First-principles data

| crystal | case | theory | remark | result |
|---|---|---|---|---|
| HfSiO₄ glass | reaction Hf-O + NH3 → Hf-NH2 + H-O of one molecule with one Hf-O bond, at one 1.93 Å bond picked for a low transition state, with the attacked Hf bonded to 6 O, and the leaving O to 2 Hf at an angle of 144° to the bond, in the product | r2SCAN+rVV10 | a learned potential made the glass; other bonds change too; the attacked bond doesn't fully break | Bader charge on the attacked Hf atom 2.61 e; partial charge (Bader) on the leaving O -1.29 e; net atomic charge of the molecule's N from Bader analysis -1.43 e; AIM charge on the hydrogen atom being transferred 0.66 e |
| HfO₂ glass | reaction Hf-O + HBr → Hf-Br + H-O of one molecule with one Hf-O bond, at one 2.08 Å bond picked for a low product, with the attacked Hf bonded to 6 O, and the leaving O to 3 Hf at angles of 111° and 139° to the bond, before the molecule comes | r2SCAN+rVV10 | a learned potential made the glass | Bader charge on the attacked Hf atom 2.63 e; partial charge (Bader) on the leaving O -1.30 e |
| amorphous Hf2Si2O5N2 | reaction Hf-N + NH3 → Hf-NH2 + H-N of one molecule with one Hf-N bond, at one 2 Å bond picked as typical, with the attacked Hf bonded to 5 O and 1 N, and the leaving N to 2 Si and 1 Hf at angles of 100° and 139° to the bond, in the product | r2SCAN+rVV10 | a learned potential made the glass; other bonds change too; the attacked bond doesn't fully break | Bader charge on the attacked Hf atom 2.56 e; partial charge (Bader) on the leaving N -1.92 e; net atomic charge of the molecule's N from Bader analysis -1.40 e; AIM charge on the hydrogen atom being transferred 0.46 e |
| HfAl₂O₅ glass | reaction Hf-O + H2O → Hf-OH + H-O of one molecule with one Hf-O bond, at one 2.08 Å bond picked as typical, with the attacked Hf bonded to 7 O, and the leaving O to 1 Al and 3 Hf at angles of 100°, 100° and 115° to the bond, before the molecule comes | r2SCAN+rVV10 | a learned potential made the glass | Bader charge on the attacked Hf atom 2.62 e; partial charge (Bader) on the leaving O -1.38 e |